Simulation summary

rhombohedral Mo1 O8 Pb1 Tl2 W1 in #160 was studied in hybrid DFT (HSE06), where its D$_{calc}$ equals 7.133 g/cm3, its avg. NN distance r$_{NN}$ equals 1.959 Å, its a equals 6.172 Å, its cell length c equals 21.67 Å and its average Pb-site bond length (6 nearest neighbors) equals 2.621 Å. HfTiTe4 in P2/c was studied in r²SCAN+D3(BJ), where its D$_{calc}$ equals 7.050 g/cm3 and its avg. NN distance r$_{NN}$ equals 2.797 Å. Within DFT (r2SCAN), orthorhombic Al1 Cu3 In2 Y3 in #40 is found to have a D$_{calc}$ of 6.481 g/cm3, an avg. NN distance r$_{NN}$ of 2.770 Å, an a of 7.846 Å, a lattice constant b of 12.67 Å and a cell length c of 7.362 Å. triclinic As1 P1 Sb2 Si2 Zn2 in #1 (P1 atomic arrangement with 50% mixed pairs) was studied in hybrid DFT (HSE06), where its D$_{calc}$ equals 4.691 g/cm3, its avg. NN distance r$_{NN}$ equals 2.402 Å, its a equals 6.947 Å, its lattice constant b equals 6.998 Å and its cell length c equals 8.210 Å. As measured, SnO2 (cassiterite, P42/mnm) has a density of 6.9 g/cm³ (average for mineral). Within DFT (r2SCAN), cubic SnO$_{2}$ (tin dioxide) in #227 is found to have a D$_{calc}$ of 5.597 g/cm3, an avg. NN distance r$_{NN}$ of 2.100 Å, an a of 8.944 Å and an average O-site bond length (3 nearest neighbors) of 2.100 Å. trigonal As1 Bi1 Fr3 Na2 Rb1 in #156 was studied in DFT (r2SCAN), where its D$_{calc}$ equals 4.891 g/cm3, its avg. NN distance r$_{NN}$ equals 3.550 Å, its a equals 5.612 Å, its cell length c equals 13.50 Å and its average Fr-site bond length (11 nearest neighbors) equals 4.090 Å. trigonal Mo1 N2 Zr1 in #156 was studied in DFT (r2SCAN), where its D$_{calc}$ equals 8.058 g/cm3, its avg. NN distance r$_{NN}$ equals 2.203 Å, its a equals 3.192 Å, its cell length c equals 15.08 Å and its average Mo-site bond length (6 nearest neighbors) equals 2.209 Å. LiTi2PbO6 in C2/c was studied in DFT (r2SCAN), where its D$_{calc}$ equals 4.929 g/cm3, its avg. NN distance r$_{NN}$ equals 1.893 Å, its a equals 9.370 Å, its lattice constant b equals 10.41 Å, its cell length c equals 6.182 Å and its β (conventional cell) equals 114.9 °. Within DFT (r2SCAN), orthorhombic Hg2 S1 Se2 Zn1 in #36 is found to have a D$_{calc}$ of 7.025 g/cm3, an avg. NN distance r$_{NN}$ of 2.460 Å, an a of 12.60 Å, a lattice constant b of 7.237 Å, a cell length c of 6.807 Å and an average Hg-site bond length (4 nearest neighbors) of 2.652 Å. monoclinic C$_{18}$H$_{10}$Br$_{2}$N$_{2}$ in #14 was studied in HSE06+D3, where its D$_{calc}$ equals 1.961 g/cm3, its avg. NN distance r$_{NN}$ equals 1.218 Å, its a equals 15.04 Å, its lattice constant b equals 5.868 Å, its β (conventional cell) equals 100.2 ° and its mean first-shell distance ⟨R⟩ for the Br site equals 1.888 Å. Within DFT (PBEsol), hexagonal S1 Sn3 in #182 is found to have a D$_{calc}$ of 6.070 g/cm3, an avg. NN distance r$_{NN}$ of 2.843 Å, an a of 7.087 Å, a cell length c of 4.883 Å and an average Sn-site bond length (2 nearest neighbors) of 2.843 Å. As measured, HgSe (sphalerite, F-43m) has a density of 8.25 g/cm³. rock-salt HgSe in Fm-3m was studied in DFT (PBEsol), where its D$_{calc}$ equals 10.19 g/cm3, its avg. NN distance r$_{NN}$ equals 2.835 Å, its a equals 5.670 Å and its average Se-site bond length (6 nearest neighbors) equals 2.835 Å. Within DFT (PBEsol), LaInHgS3 in Cmcm is found to have a D$_{calc}$ of 5.633 g/cm3, an avg. NN distance r$_{NN}$ of 2.572 Å, an a of 4.230 Å, a lattice constant b of 14.52 Å, a cell length c of 10.57 Å and a mean first-shell distance ⟨R⟩ for the S site of 2.915 Å. Within DFT (PBEsol), tetragonal Cd1 Sn4 Te5 in #79 is found to have a D$_{calc}$ of 6.788 g/cm3, an avg. NN distance r$_{NN}$ of 3.061 Å, an a of 9.815 Å, a cell length c of 6.222 Å and an average Cd-site bond length (6 nearest neighbors) of 3.056 Å. As6S2Te7 in C2/m was studied in r²SCAN+D3(BJ), where its D$_{calc}$ equals 5.846 g/cm3, its avg. NN distance r$_{NN}$ equals 2.647 Å, its a equals 19.94 Å, its lattice constant b equals 3.965 Å, its cell length c equals 13.21 Å and its β (conventional cell) equals 130.1 °. trigonal C2 Lu3 in #164 was studied in DFT (r2SCAN), where its D$_{calc}$ equals 9.613 g/cm3, its avg. NN distance r$_{NN}$ equals 2.353 Å, its a equals 3.513 Å, its cell length c equals 8.871 Å and its mean first-shell distance ⟨R⟩ for the Lu site equals 2.424 Å. orthorhombic K2 Li1 Sb1 in #63 was studied in DFT (PBEsol), where its D$_{calc}$ equals 2.491 g/cm3, its avg. NN distance r$_{NN}$ equals 3.101 Å, its a equals 10.42 Å, its lattice constant b equals 8.549 Å, its cell length c equals 6.194 Å and its average Sb-site bond length (2 nearest neighbors) equals 2.676 Å. orthorhombic Ag2 Ti1 V3 Zr6 in #65 was studied in DFT (PBEsol) (remark: doubtful), where its D$_{calc}$ equals 7.170 g/cm3, its avg. NN distance r$_{NN}$ equals 2.854 Å, its a equals 6.501 Å, its lattice constant b equals 21.14 Å and its cell length c equals 6.496 Å. Within DFT (r2SCAN), hexagonal Br3 Cs1 Hf1 in #194 is found to have a D$_{calc}$ of 5.583 g/cm3, an avg. NN distance r$_{NN}$ of 2.952 Å, an a of 8.137 Å, a cell length c of 5.717 Å and an average Br-site bond length (2 nearest neighbors) of 2.769 Å. Within DFT (r2SCAN), tetragonal Hf3 O10 Pb4 in #139 is found to have a D$_{calc}$ of 10.23 g/cm3, an avg. NN distance r$_{NN}$ of 2.197 Å, an a of 4.114 Å, a cell length c of 29.24 Å and a mean first-shell distance ⟨R⟩ for the Pb site of 2.866 Å. Ga3AlNSb3 in R3m was studied in DFT (r2SCAN), where its D$_{calc}$ equals 5.217 g/cm3, its avg. NN distance r$_{NN}$ equals 2.381 Å, its a equals 4.116 Å, its cell length c equals 40.06 Å and its average N-site bond length (4 nearest neighbors) equals 2.275 Å. Within DFT (r2SCAN), cubic Ir7 Si6 Y4 in #229 is found to have a D$_{calc}$ of 11.03 g/cm3, an avg. NN distance r$_{NN}$ of 2.614 Å, an a of 8.258 Å and an average Si-site bond length (5 nearest neighbors) of 2.546 Å. Within DFT (r2SCAN), monoclinic Ba1 Bi1 Na1 Te3 in #11 is found to have a D$_{calc}$ of 5.823 g/cm3, an avg. NN distance r$_{NN}$ of 3.115 Å, an a of 8.672 Å, a lattice constant b of 4.726 Å, a cell length c of 11.16 Å and a β (conventional cell) of 110.3 °. rhombohedral Cd3 Se3 Sn2 Te2 in #160 was studied in DFT (r2SCAN), where its D$_{calc}$ equals 5.100 g/cm3, its avg. NN distance r$_{NN}$ equals 2.773 Å, its a equals 4.417 Å, its cell length c equals 61.68 Å and its average Sn-site bond length (4 nearest neighbors) equals 3.011 Å.